r²SCAN gives AgBBa$_2$Pd$_6$ [R$\bar{3}$m, No. 166] a 5p orbital population per Ba atom (occupied states) of 6.0, a centroid of the occupied Ba 5p PDOS (E$_F$ = 0) of -13.45 eV, a 4d orbital population per Pd atom (occupied states) of 9.4, a centroid of the occupied Pd 4d PDOS (E$_F$ = 0) of -2.72 eV, a 4d orbital population per Ag atom (occupied states) of 9.8 and a centroid of the occupied Ag 4d PDOS (E$_F$ = 0) of -4.67 eV.
r²SCAN predicts that Ca$_2$Ge$_3$MnPt$_4$ [P$\bar{4}$m2, No. 115] has a 4p orbital population per Ge atom (occupied states) of 3.2 and a centroid of the occupied Ge 4p PDOS (E$_F$ = 0) of -3.93 eV.